Calculations on Mg3SbBi (P3m1) (+1.6% biaxial strain in the (0001) plane, other dimensions held) with GGA-PBEsol (remark: without LO-TO splitting) yield a top optical phonon of 232 cm-1.
With GGA-PBEsol, we obtain for MgCdZnO3 (P3m1) (remark: without LO-TO splitting) a top optical phonon of 525 cm-1.
With GGA-PBEsol, we obtain for YAl$_{3}$Ga$_{2}$N$_{6}$ (P3m1, #156) (-1.2% biaxial strain in the (0001) plane) (remark: without LO-TO splitting) a top optical phonon of 756 cm-1.
With PET-OMAD-S+D3(BJ) (machine-learned potential), we obtain for Mg$_{2}$SnSiN$_{4}$ (I-4, #82) (remark: without LO-TO splitting) a top optical phonon of 774 cm-1.